First-principles data

crystal  symmetry  system  functional  remark  surface energy [J/m2]
Zr11Te8(10-1) surface  C2/m, No. 12  -  r²SCAN+rVV10  -  0.48
PdCu7  Fm-3m  (111) surface  PBE  -  1.32
AcSi2P2N7(100) surface  Pmn21, No. 31  -  r2SCAN  -  1.94
CsTaN2  I-42d  (213) surface  r²SCAN+rVV10  may be polar  1.80
orthorhombic ferrous disulfide(101) surface  -  without spin polarization  r2SCAN  -  0.99
arsenic (As)  Pm-3m, No. 221  (211) surface  r2SCAN  perhaps lowered by a distortion  0.25
BiPdTe(210) surface  P213, No. 198  -  r2SCAN  -  0.55
B2 YIn  Pm-3m  (210) surface  r2SCAN  -  1.08
diplatinum silicide (Pt2Si)  Pnma, No. 62  (100) surface  r2SCAN  -  1.37
ScZr3(100) surface  I4/mmm, No. 139  -  PBE  -  1.34
L10 PdCd(101) surface  -  -  PBE  -  0.91
BaAuH  P63/mmc  (21-30) surface  r²SCAN+rVV10  -  0.60
Cs4Pt8Cd3Zn(100) surface  P2/m, No. 10  different surface termination  PBE  -  0.41
YbCo2Ge2(001) surface  I4/mmm, No. 139  without spin polarization  r2SCAN  -  1.41
trithorium tetraphosphide (Th3P4)  I-43d, No. 220  (211) surface  r2SCAN  may be polar  1.31
Cs2CuHSe2(100) surface  C2/m, No. 12  -  r²SCAN+rVV10  -  0.15